| formula | space group | case | functional | remark | result |
|---|---|---|---|---|---|
| the reaction CF3C(O)CC(CF3)O* → CC(CF3)O* + CF3CO* on Ir(111) | - | - | RPBE//rev-vdW-DF2 | not checked against measurements | ΔE$_{r}$ (each adsorbed species calculated separately) -0.24 eV |
| gas-phase dissociative ionization e⁻ + HiPr-amd → iPr-amd⁺ (rearranged) + H + 2 e⁻ | - | parent molecule: N,N'-diisopropylacetamidine | ωB97M-V//ωB97X-D3(BJ) | - | 0 K thermochemical limit for the reaction 9.58 eV |
| Cu (copper) | Fm$\bar{3}$m | constant hydrostatic P = −2 GPa, tension ∥ [100], other σ$_{ij}$ relaxed, σ and ε referenced to the state under P alone | r2SCAN | past the first instability in r2SCAN | strain perpendicular to both the pulling direction and [010] at 12.5% axial extension -3.8 %; strain perpendicular to both the pulling direction and [010] at 15% axial extension -4.2 %; strain perpendicular to both the pulling direction and [010] at 17.5% axial extension -4.6 %; strain perpendicular to both the pulling direction and [010] at 20% axial extension -4.9 %; strain perpendicular to both the pulling direction and [010] at 22.5% axial extension -5.2 %; strain perpendicular to both the pulling direction and [010] at 25% axial extension -5.5 % |
| the reaction MoOCl3* → MoCl3* + O* on Si-terminated tetragonal MoSi2(112) | - | - | optB88-vdW//rev-vdW-DF2 | the same calculation in rev-vdW-DF2 missed its lab check; the saddle has no imaginary mode on a rigid slab; it probably has a faster way to split | activation energy from the adsorbed reactant 0.36 eV; E$_{TS}$ − E(gas-phase reactant) -2.72 eV |
| otherwise H-saturated Si(001)(2×1) | - | reaction Si2H5* → SiH* + SiH4(g) (elimination from an adsorbed fragment; the group's SiH3 leaves with one of its own H atoms) at the two atoms of one dimer (Ge-Si2H5 and Ge-H), surface supercell of 2.36 nm² | transition-state theory on r²SCAN+rVV10 | not checked against measurements; the products lie above the transition state | log k (base 10, s⁻¹) relative to the beginning of the reaction pathway, T = 400 °C -0.4; log k (base 10, s⁻¹) relative to the beginning of the reaction pathway, T = 600 °C 2.9; log k (base 10, s⁻¹) relative to the beginning of the reaction pathway, T = 800 °C 4.9; log k (base 10, s⁻¹) relative to the beginning of the reaction pathway, T = 1000 °C 6.3 |
| amorphous InGaZnO4 of low density (5.53 g/cm³) | - | Zn atom (bonded to 4 O; 3.36 Å from the defect) at an O vacancy holding one H (charge -1; as H on metal; the missing O was bonded to 1 Ga and 2 Zn; nearest metals Ga at 1.6 Å, Zn at 2.4 Å, Zn at 2.8 Å, Zn at 3.3 Å and Ga at 3.3 Å) | r2SCAN | such values missed their lab check; a learned potential made the glass; metals trap two of the electrons, and in HSE06 such forms are almost never as stable as charge +1 | ⁶⁷Zn quadrupolar coupling constant C_Q -27.3 MHz; quadrupole asymmetry parameter η 0.75 |
| monoclinic (P21/c) Hf0.5Zr0.5O2 with Ge on 18.8% of the cation sites | - | stress-free, one quasi-random Hf13Zr13Ge6O64 cell | r2SCAN | not checked against measurements; the monoclinic phase is strongly distorted | mean electronic dielectric constant 4.60 |
| wurtzite Al0.67Sc0.33N with Be on 12.5% of the cation sites and compensating vacancies on 4.17% of the N sites | - | stress-free, one quasi-random Al26Sc16Be6N46 cell | r2SCAN | the same calculation in r2SCAN+rVV10 missed its lab check | ε$_{∞}$ perpendicular to c 5.04; extraordinary component of the high-frequency dielectric tensor, E ∥ c 5.33 |
| amorphous Al2O3 with 7.2 F per nm² | - | reaction AlCl* + F* + SiCl4(g) → AlCl2* + SiFCl3(g) at a top Al atom (originally bonded to 2 O and 2 F), 1.11 nm² cell | HSE06-D3(BJ)//r²SCAN+rVV10 | not checked against measurements; a state may be metastable; one patch of a glass that a learned potential made; the surface is metastable, as it has a lower form | ΔE$_{rxn}$ for the ligand-uptake step -0.21 eV |
| bimolecular surface step Ir(CO)$_{3}$(ad) + Al(CH$_{3}$CH(CH$_{2}$)CH$_{3}$)3Cl(ad) → Ir(CH$_{3}$CH(CH$_{2}$)CH$_{3}$)(CO)$_{3}$(ad) + Al(CH$_{3}$CH(CH$_{2}$)CH$_{3}$)2Cl(ad) on the Al/Ir-terminated (110) facet of IrAl | - | - | harmonic transition-state theory on rev-vdW-DF2 | this method missed its lab check on barriers; an adsorbate has partly split; the barrier may be far too high, as the path may not begin at the reactant's lowest pose; the path may not begin at the reactant's pose | log10 of the reverse rate constant in s⁻¹ at 300 °C, per site at unit coverages -10.8 |
| Si–O bond cleavage in Si(OH)$_{3}$-OGa(OH)$_{2}$(H$_{2}$O) (gallium silicate cluster model) by HF$_{2}$⁻ in aqueous solution | - | associative pathway, 3 additional explicit waters, etchant concentration 1 mol/L | PBE0-D3(BJ)/SMD//B3LYP-D4 | this method missed its lab check; the metal has fewer neighbors than in many solids, so may react far more easily than its film; the metal may hold too few waters; forms with a further bridge, which can be much lower, were left out | Gibbs free energy of activation ΔG‡ at 25 °C for the greatest climb from the reactants or any previously reached minimum 48.2 kJ mol⁻¹; per-bond log10 TST rate (rate in s⁻¹) for 1 M etchant at T = 25 °C 4.4 |
| gas-phase dissociative ionization e⁻ + WOCl4(SMe2) → WOCl3(SMe2) + Cl⁺ + 2 e⁻ | - | - | ωB97M-V//ωB97X-D3(BJ) | not checked against measurements | 0 K thermochemical limit for the reaction 15.23 eV |